{"compound": "amorphous SiO2 with 4.1 OH per nm²", "system": "Zr atom (in C11H24N3Zr; bonded to 3 N and 5 C, and to O of the surface) of reacted ZrCp(NMe2)3 (turned into C11H24N3Zr (with H from the slab, on O)), coverage 0.69 per nm²", "method": "HSE06 ΔSCF on r²SCAN+rVV10 geometries", "remark": "its lab check passed, but had no case like this; one small patch, and a learned potential made the glass; the surface is metastable, as it has a lower form; its calibration, in a metal, may not carry over; other products may be lower; less sure for a transition metal in a compound", "Zr 3d5/2 binding energy (referenced to the vacuum level of the adsorbate-free surface, calibrated to one measured line) [eV]": 185.90}